DFT (r2SCAN) run on BaZnGa3 (I4mm) finished: ε2^inter(0.5 eV) = 53, ε2^inter(0.75 eV) = 24, ε2^inter(1 eV) = 19, ε2^inter(1.25 eV) = 16, ε2^inter(1.5 eV) = 17, ε2^inter(2 eV) = 20
DFT (r2SCAN) run on LuRuGe (Pnma) finished: ε2^inter(0.5 eV) = 45, ε2^inter(0.75 eV) = 27, ε2^inter(1 eV) = 22, ε2^inter(1.25 eV) = 25, ε2^inter(1.5 eV) = 22, ε2^inter(2 eV) = 16
DFT (r2SCAN) run on Sc2MgPt4In (P4/mmm) finished: ε2^inter(3 eV) = 6.8, ε2^inter(5 eV) = 10
DFT (r2SCAN) run on Zr2NiAs (Amm2) finished: ε2^inter(3 eV) = 12, ε2^inter(5 eV) = 12
DFT (r2SCAN) run on LaSc2In3 (P4/mmm) finished: ε2^inter(0.5 eV) = 43, ε2^inter(0.75 eV) = 47, ε2^inter(1 eV) = 49, ε2^inter(1.25 eV) = 42, ε2^inter(1.5 eV) = 28, ε2^inter(2 eV) = 20
DFT (r2SCAN) run on PdCu3Al2 (Fddd) finished: ε2^inter(0.5 eV) = 78, ε2^inter(0.75 eV) = 36, ε2^inter(1 eV) = 36, ε2^inter(1.25 eV) = 27, ε2^inter(1.5 eV) = 17, ε2^inter(2 eV) = 8.5
DFT (r2SCAN) run on SrPt5Ga2 (Immm) finished: ε2^inter(3 eV) = 13, ε2^inter(5 eV) = 4.8
DFT (r2SCAN) run on LaSc2ZrO (P4/mmm) finished: ε2^inter(0.5 eV) = 86, ε2^inter(0.75 eV) = 46, ε2^inter(1 eV) = 35, ε2^inter(1.25 eV) = 27, ε2^inter(1.5 eV) = 22, ε2^inter(2 eV) = 19
DFT (r2SCAN) run on BaGaSn (P-6m2) finished: ε2^inter(3 eV) = 14, ε2^inter(5 eV) = 7.0
DFT (r2SCAN) run on Mg12RhZn6 (R-3) finished: ε2^inter(3 eV) = 8.2, ε2^inter(5 eV) = 2.0
r2SCAN+rVV10 run on Sr2Sn2N (P21/m) finished: ε2^inter(0.5 eV) = 1.1, ε2^inter(0.75 eV) = 3.6, ε2^inter(1 eV) = 6.7, ε2^inter(1.25 eV) = 6.7, ε2^inter(1.5 eV) = 6.7, ε2^inter(2 eV) = 10
DFT (r2SCAN) run on ZrCu4In (F-43m) finished: ε2^inter(3 eV) = 11, ε2^inter(5 eV) = 12